Calculated properties

r2SCAN+rVV10 predicts that an F atom (in F5W; bonded to W; accepting an H bond from O; one of 4 alike) of the adsorbed product of the step O-H* + WF6 → O-WF5* + HF on hydroxyl-covered (0001) face of alpha-Al₂O₃ bearing 15.3 bridged OH groups per square nanometre (coverage = 0.73/nm2) (remark: the product may have lower forms) has a bond length d(F-W) of 1.88 Å, a H···A hydrogen-bond length (accepted from O) of 1.92 Å and a z − z(top heavy atom of the adsorbate-free surface) of 2.5 Å.